DFT results

Within PET-MAD-S 1.6 (machine-learned potential), Nb3MoRu2 (Cmmm) (+1.5% biaxial strain in the (001) plane) is found to have a lowest optical phonon at the zone centre (negative if imaginary) of 109.7 cm⁻¹.

Within r²SCAN+D3(BJ), SnZr<sub>3</sub>SSe<sub>7</sub> (P3m1, #156) is found to have a lowest optical phonon at the zone centre (negative if imaginary) of 16.18 cm⁻¹.

Na<sub>3</sub>LiSr<sub>2</sub>O<sub>4</sub> (Cm, #8) (-1% biaxial strain in the (100) plane) was studied in r²SCAN, where its lowest optical phonon at the zone centre (negative if imaginary) equals 100.3 cm⁻¹, its mean electronic relative permittivity equals 3.111 and its long-wavelength refractive index (mean over directions) equals 1.764.

Within GGA-PBEsol, Zr6NiGa2 (P-62m) is found to have a lowest optical phonon at the zone centre (negative if imaginary) of 106.7 cm⁻¹.

chlorine (Cl) (R-3m, #166) was studied in LDA, where its lowest optical phonon at the zone centre (negative if imaginary) equals -58.45 cm⁻¹.

Cs<sub>2</sub>ZnSnTe<sub>4</sub> (I-42m, #121) was studied in PET-OMat-S (machine-learned potential), where its lowest optical phonon at the zone centre (negative if imaginary) equals 32.06 cm⁻¹.

Within GGA-PBEsol, chalcopyrite cadmium silicon phosphide (+3.6% uniaxial strain along [110], other dimensions held) is found to have a lowest optical phonon at the zone centre (negative if imaginary) of 65.54 cm⁻¹.

Within r²SCAN, tungsten dinitride (WN<sub>2</sub>) (P-6m2, #187) (-1.2% biaxial strain in the (10-10) plane) is found to have a lowest optical phonon at the zone centre (negative if imaginary) of 576.0 cm⁻¹, a mean electronic relative permittivity of 13.03 and a long-wavelength refractive index (mean over directions) of 3.610.

Within r²SCAN, germanium disulfide (GeS<sub>2</sub>) (Fdd2, #43) is found to have a lowest optical phonon at the zone centre (negative if imaginary) of 35.39 cm⁻¹.

Within GGA-PBEsol, Ba2AgAu (P3m1) is found to have a lowest optical phonon at the zone centre (negative if imaginary) of 31.05 cm⁻¹.

Within GGA-PBEsol, CuZr<sub>3</sub>N (Pmmm, #47) is found to have a lowest optical phonon at the zone centre (negative if imaginary) of 76.71 cm⁻¹.

NaCdPO4 (I-4) was studied in GGA-PBEsol, where its lowest optical phonon at the zone centre (negative if imaginary) equals 102.3 cm⁻¹, its mean electronic relative permittivity equals 2.603, its long-wavelength refractive index (mean over directions) equals 1.613 and its birefringence (extraordinary less ordinary index) equals 0.005.

Within GGA-PBEsol, CuSnAsSe (R3m, #160) is found to have a lowest optical phonon at the zone centre (negative if imaginary) of 40.81 cm⁻¹.

Within GGA-PBEsol, LaYInAl (F-43m, #216) (on the lattice of LaYInZn) is found to have a lowest optical phonon at the zone centre (negative if imaginary) of 128.9 cm⁻¹.

Within GGA-PBEsol, SnCuP (P-62m, #189) is found to have a lowest optical phonon at the zone centre (negative if imaginary) of -106.2 cm⁻¹.

Within GGA-PBEsol, Sc<sub>3</sub>As<sub>2</sub>Bi (P-3m1, #164) is found to have a lowest optical phonon at the zone centre (negative if imaginary) of 87.47 cm⁻¹.

O1-nickel dioxide (+4.5% shear strain between [11-20] and [0001]) was studied in LDA+U (remark: doubtful: it relaxed to a cell whose proportions differ from the given one's by over 8%), where its lowest optical phonon at the zone centre (negative if imaginary) equals 549.6 cm⁻¹.

Within GGA-PBEsol, copper(I) sulfide (Cu<sub>2</sub>S) (Cmcm, #63) is found to have a lowest optical phonon at the zone centre (negative if imaginary) of 55.96 cm⁻¹.

TiWSi (P4/nmm, #129) was studied in HSE06, where its lowest optical phonon at the zone centre (negative if imaginary) equals 115.0 cm⁻¹.

IrAl<sub>2</sub> (P-62m, #189) was studied in GGA-PBEsol, where its lowest optical phonon at the zone centre (negative if imaginary) equals 95.34 cm⁻¹, its resistivity from phonons at 300 K (in the basal plane) equals 8.679 μΩ cm, its resistivity from phonons at 300 K (along c) equals 16.82 μΩ cm, its electron-phonon coupling constant λ equals 0.189 and its electrons' mean free path at 300 K equals 20.08 nm.

Within GGA-PBEsol, CaZrCl<sub>6</sub> (Fm-3m, #225) is found to have a lowest optical phonon at the zone centre (negative if imaginary) of -34.12 cm⁻¹, a mean electronic relative permittivity of 2.920, a long-wavelength refractive index (mean over directions) of 1.709 and a birefringence (extraordinary less ordinary index) of 0.000.

Within GGA-PBEsol, Sc<sub>3</sub>Zn<sub>2</sub>Al (P-3m1, #164) is found to have a lowest optical phonon at the zone centre (negative if imaginary) of 87.89 cm⁻¹.

Ni<sub>3</sub>O<sub>8</sub> (R-3, #148) was studied in SevenNet-l3i5 (machine-learned potential) (remark: not the ground state), where its lowest optical phonon at the zone centre (negative if imaginary) equals 116.2 cm⁻¹.

Within GGA-PBEsol, CdGaAsSe (R3m) is found to have a lowest optical phonon at the zone centre (negative if imaginary) of 43.07 cm⁻¹.